DFT results

compound; space group; system; functional; remark; result
N4NbVZr2; P1; -; r²SCAN; -; "mass per unit volume 7.149 g/cm^3; mean nearest-neighbour distance 2.130 Å; mean bond length at the Zr site for 6-fold coordination 2.229 Å"
CaF2 (311); Fm-3m; film thickness 16.3 Å; r2SCAN+D4; -; E_vac − E_CBM 1.1 eV
As2HfNi2; P-3m1; -; r2SCAN+rVV10; -; ΔHf -0.6 eV per atom
Ca5GaZn4 (101); P4/mmm; film thickness 14.2 Å; HSE06; doubtful: it includes the strain energy of another functional's geometry; surface formation energy 0.8 J/m2